Simulation summary

Task: estimate the PBEsol result for Mg2ZnO3 (space group P4/nmm).
Answer: formation energy from the elements -2.34 eV atom⁻¹

Q: What does HSE06 give for Ag2 Ca1 Mg2 (space group No. 139)?
A: The electronic density of states near the Fermi level (within about 0.2 eV) is 0.408 states/eV per atom.

Task: estimate the LDA result for Sb1 Sc2 Sn1 (space group No. 166).
Answer: atomic volume 23.7 Å^3/atom

Task: estimate the r2SCAN result for Ca1 O4 Sr1 (space group No. 13).
Answer: min. optical phonon freq. at Γ (imag. as negative) 95.47 1/cm

Task: estimate the RPA@PBEsol result for Co1 Ni1 Zn1 Zr1 (space group No. 216) (remark: doubtful: it includes the strain energy of another functional's geometry).
Answer: formation energy from the elements -0.29 eV atom⁻¹

Task: estimate the DD-RSH-CAM result for NaScGeO4 (space group I-4).
Answer: calculated E_g^dir 8.189 eV

Task: estimate the HSE06 result for Cd1 Si1 Sr1 (space group No. 194) (keeping the SrZnSi lattice) (remark: without LO-TO splitting).
Answer: highest phonon wavenumber at q = 0 (without LO–TO splitting) 344 1/cm

Q: What does HSE06 give for Cl1 Cs1 F1 (space group No. 139)?
A: The calculated energy gap is 5.08 eV.